DFT results

cubic nickel oxide (NiO) in Fm-3m by HSE → net spin moment 0.00 μB/atom